DFT results

Substitutional Ga on the Al site in G-phase MnAl12 (1 of 24 replaced) was studied in hybrid DFT (HSE06), where its substitutional energy equals 0.07 eV.
Within OFR2, substitutional Au on the Pd site in Al3 Pd2 Sc3 Si1 (space group P31m) (1 of 12 replaced) (remark: doubtful: it includes the strain energy of another functional's geometry) is found to have a substitutional energy of 0.31 eV.
Within DFT (r2SCAN), Au substituting for Pt (site 3 of 4) in Nb2Pt9Al (space group P4/mmm) (1 in 18) is found to have a substitutional energy of 1.46 eV.
Ni substituting for Pd (4-fold site) in Y2Pd3RhGe4 (space group C222) (1 in 9) was studied in hybrid DFT (HSE06), where its substitutional energy equals 0.60 eV.
Within hybrid DFT (HSE06), Al substituting for Mg in Ca2MgCu2 (space group P-3m1) (1 in 6) is found to have a substitutional energy of -0.58 eV.
Substitutional Bi on the vanadium site (site 2 of 3) in O8 Sn1 V3 (space group P2) (1 of 6 replaced) was studied in hybrid DFT (HSE06) (remark: doubtful: it includes the strain energy of another functional's geometry), where its substitutional energy equals 5.02 eV.
Within DFT (r2SCAN), Al substituting for Sn in SnGe3 (space group R-3m) (1 in 8) is found to have a substitutional energy of -0.08 eV.
Within PET-OMat-S (machine-learned potential), substitutional In on the Sb site in Pt5 Sb1 Sn1 (space group P4/mmm) (1 of 4 replaced) is found to have a substitutional energy of 0.12 eV.
Within r2SCAN+SOC, substitutional Br on the Cl site (1-fold site) in potassium hexachloroniobate(IV) (space group P4/mnc) (1 of 24 replaced) is found to have a substitutional energy of 0.42 eV.
Br substituting for O (4-fold site) in Zn3V2O8 (space group Cmce) (1 in 16) was studied in DFT (LDA) (remark: doubtful: it includes the strain energy of another functional's geometry), where its substitutional energy equals 3.78 eV.
Within DFT-PBEsol, Sn substituting for Sb in NaGeSb (space group P63mc) (1 in 8) (remark: doubtful) is found to have a substitutional energy of 0.34 eV.
Within DFT-PBEsol, La substituting for Sr (site 1 of 2) in Ba7Sr4Ca (space group P-3m1) (1 in 16) (remark: doubtful) is found to have a substitutional energy of 0.70 eV.